At the vdW-DF3-opt2 level, Cu2CdGeSe3Te (Cm) (-0.5% uniaxial strain along [010]) shows an energy relative to the unstrained cell of 0.148 meV/atom and a uniaxial stress, positive in tension of -0.282 GPa.